DFT results

When a nearest-neighbor Si_{Hf}–Si_{Hf} pair in polar orthorhombic hafnium(IV) oxide (space group Pca2₁, orthorhombic) (charge +1, spin 1/2, about C1 symmetry, nucleus: O with 1 Si at 1.76 Å and 2 Hf at 2.17 to 2.29 Å, 2.23 Å from the atom with the most spin) is calculated with hybrid DFT (HSE06) (remark: a lower, rearranged state exists; the electron may be partly the host's own), the isotropic ¹⁷O hyperfine coupling a is -42.6 MHz, the axial ¹⁷O hyperfine coupling b (A∥ = a + 2b) is -37.6 MHz, the quadrupole coupling eQVzz/h of ¹⁷O is -3.03 MHz, the field-gradient asymmetry η is 0.24, the net spin on the atom (in its Voronoi cell) is 0.217 electrons and the net s spin on the atom (in its PAW sphere) is 0.007 electrons.
When a nearest-neighbor Oᵢ–La_{Al} pair in alpha-aluminum(III) oxide (charge +1, spin 1/2, about C1 symmetry, nucleus: O with 3 Al at 1.84 to 1.95 Å and 1 La at 2.52 Å, 3.34 Å from the atom with the most spin) is calculated with r2SCAN on HSE06 geometries (remark: in a test radical the isotropic part was over 25% off the all-electron value), the isotropic ¹⁷O hyperfine coupling a is -18.4 MHz and the axial ¹⁷O hyperfine coupling b (A∥ = a + 2b) is -12.1 MHz.
We ran PBEsol on HSE06 geometries on Ti on Ga's site in beta-Ga2O3 (space group C2/m) (charge 0, spin 1/2, on the Ga site with 6 O at a mean 2.00 Å, about Cs symmetry, nucleus: O with 2 Ga at 1.84 Å and 1 Ti at 1.96 Å, 1.96 Å from the atom with the most spin) and found that its isotropic ¹⁷O hyperfine coupling a is 1.15 MHz, its axial ¹⁷O hyperfine coupling b (A∥ = a + 2b) is 0.87 MHz, its quadrupole coupling eQVzz/h of ¹⁷O is 4.72 MHz and its net spin on the atom (in its Voronoi cell) is -0.005 electrons.
When N on O's site next to Sr on Zr's site in monoclinic ZrO2 (space group P21/c) (charge +2, spin 1/2, on the O site with 3 Zr at a mean 2.09 Å, about C1 symmetry, nucleus: O with 4 Zr at 2.13 to 2.28 Å, 2.55 Å from the atom with the most spin) is calculated with hybrid DFT (HSE06), the isotropic ¹⁷O hyperfine coupling a is -9.31 MHz, the axial ¹⁷O hyperfine coupling b (A∥ = a + 2b) is -3.26 MHz, the quadrupole coupling eQVzz/h of ¹⁷O is -1.05 MHz, the field-gradient asymmetry η is 0.46, the net spin on the atom (in its Voronoi cell) is 0.018 electrons and the net s spin on the atom (in its PAW sphere) is 0.001 electrons.
When a nearest-neighbor Y_{Zr}–Ga_{Hf} pair in ordered Hf₀.₅Zr₀.₅O₂ (space group Pc, monoclinic) (polar orthorhombic phase, Hf and Zr in alternate (001) planes, charge -1, spin 1/2, about C1 symmetry, nucleus: O with 1 Hf at 2.04 Å, 1 Ga at 2.06 Å and 1 Zr at 2.19 Å, 2.58 Å from the atom with the most spin) is calculated with r2SCAN on HSE06 geometries (remark: this charge is never the stable one; in a test radical the isotropic part was over 25% off the all-electron value), the isotropic ¹⁷O hyperfine coupling a is -19.0 MHz and the axial ¹⁷O hyperfine coupling b (A∥ = a + 2b) is -16.7 MHz.
We ran r2SCAN on HSE06 geometries on a nearest-neighbor V_{O}–B_{Mg} pair in cubic MgO (magnesium monoxide) (space group Fm3̄m, cubic) (charge +2, spin 1/2, about Cs symmetry, nucleus: O with 6 Mg at 2.06 to 2.17 Å, 3.67 Å from the atom with the most spin, mean of 2 alike) (remark: in a test radical the isotropic part was over 25% off the all-electron value) and found that its isotropic ¹⁷O hyperfine coupling a is -17.3 MHz and its axial ¹⁷O hyperfine coupling b (A∥ = a + 2b) is -3.16 MHz.